- HfW2C2 [R-3m], neutral W interstitial, 35-atom cell: GGA-PBEsol DOS within ~0.4 eV of E<sub>F</sub> 0.435 states/eV per atom
- HfTiN<sub>2</sub> [R-3m], (11-20) surface, slab thickness = 9.3 Å: GGA-PBEsol DOS within ~0.2 eV of E<sub>F</sub> 0.410 states/eV per atom
- Ga<sub>5</sub>BN<sub>6</sub> [P-62m]: HSE (remark: doubtful: it includes the strain energy of another functional's geometry) excess enthalpy over a mechanical mixture of P-6m2 BN and P-6m2 GaN 127.0 meV atom⁻¹
- Ru2Co3Ni [P3m1]: GGA-PBEsol c<sub>13</sub> 150.0 GPa, c<sub>33</sub> 450.9 GPa, c<sub>44</sub> 110.9 GPa, maximum local spin moment 1.721 μB, Poisson's ratio ν<sub>H</sub> in the Hill approximation 0.288, longitudinal wave speed c<sub>L</sub> in a polycrystal 6.389 km s⁻¹
- MgNi<sub>2</sub>AsO<sub>6</sub> [R3], point defect Va<sub>Ni</sub><sup>×</sup> (site 2 of 2), 40-atom cell, chemical potentials of the pure elements: r²SCAN (remark: doubtful) E<sub>form</sub> 3.65 eV
- SrMg<sub>4</sub>Ag<sub>2</sub> [P4<sub>2</sub>/mnm], (001) surface, slab thickness = 6.8 Å: HSE calculated band gap 0.00 eV
- RuAl<sub>12</sub> [Im-3], point defect C<sub>i</sub><sup>×</sup>, 26-atom supercell: GGA-PBEsol DOS within ~0.4 eV of E<sub>F</sub> 0.328 states/eV per atom
- BaSrTe2 [R3m]: HISS calculated largest energy gap near the Fermi level 2.776 eV, calculated electronic gap between occupied and empty levels 2.776 eV